Calculated properties

At the GGA-PBEsol level, the strontium niobium indium oxide Sr2NbInO6 in Fm-3m shows a calculated minimum direct band gap of 3.637 eV.